Formula, Space group, Case, Theory, Result
barium calcium fluoride BaCaF2, "R-3m, no. 166", +1.6% axial strain along [11-20] at fixed cross-section, r2SCAN, mean distance to the nearest neighbour 2.362 Å; shortest distance from Ca to its first shell of neighbours 2.250 Å; longest distance from Ca to its first shell of neighbours 2.250 Å
Ruddlesden-Popper Ba2ZrO4, I4/mmm, "-4.5% biaxial strain in the (001) plane, other dimensions held", r2SCAN, mean distance to the nearest neighbour 2.207 Å; shortest distance from Zr to its first shell of neighbours 2.004 Å; longest distance from Zr to its first shell of neighbours 2.134 Å
LiAlSe2 (lithium aluminum selenide), "I-42d, no. 122", in the LiAlS2 lattice, r2SCAN, mean distance to the nearest neighbour 2.337 Å; mean distance from the Se site to its 4 nearest neighbours 2.347 Å
MnCuPtAu intermetallic, "Pmmm, no. 47", in the MnIrPtAu lattice, r2SCAN, mean distance to the nearest neighbour 2.766 Å; mean distance from the Cu site to its 12 nearest neighbours 2.779 Å
barium thallium oxide Ba2Tl2O5, "Ima2, no. 46", "+2.4% (001) biaxial strain, out-of-plane dimension fixed", r2SCAN, mean distance to the nearest neighbour 2.302 Å; shortest distance from Ba to its first shell of neighbours 2.707 Å; longest distance from Ba to its first shell of neighbours 2.996 Å
zinc-blende cadmium telluride, "F-43m, no. 216", "+2% (110) biaxial strain, out-of-plane dimension fixed", r2SCAN, mean distance to the nearest neighbour 2.872 Å; shortest distance from Te to its first shell of neighbours 2.872 Å; longest distance from Te to its first shell of neighbours 2.883 Å
Cs2ZnGeTe4, "I-42m, no. 121", in the Cs2ZnSnTe4 lattice, HSE06, mean distance to the nearest neighbour 2.902 Å; mean distance from the Ge site to its 4 nearest neighbours 2.616 Å
Cs2SeCl4Br2, "I4/mmm, no. 139", "+3% (001) biaxial strain, out-of-plane dimension fixed", r2SCAN, mean distance to the nearest neighbour 2.769 Å; shortest distance from Cl to its first shell of neighbours 2.433 Å; longest distance from Cl to its first shell of neighbours 2.433 Å